Q: What does HSE06+SOC give for Ge/MgS on MgS0.6875Se0.3125(110) (remark: this method failed a lab check: barrier for electrons)?
A: The conduction band offset E$_{c}$(MgS) − E$_{c}$(Ge) is 0.655 eV.